DFT results

crystal, system, functional, remark, core-level Zn 2p3/2 binding-energy shift (relative to Zn bonded to 2 C in gaseous ZnEt2) [eV]
"hydroxylated wurtzite ZnO(0001), with 5.6 bridging OH per nm²", "Zn atom (in C2H5O3Zn; bonded to O, and to 2 O of the surface) of the adsorbed product of the step O-ZnEt* + O3 → O-Zn(OOOEt)* (earlier: ZnEt2 binds at O-H and loses Et as C2H6), coverage 0.92 per nm²", PBEsol ΔSCF on r2SCAN+rVV10 geometries, not checked against measurements; the slab has an unscreened polarization field; the product may have lower forms, -3.46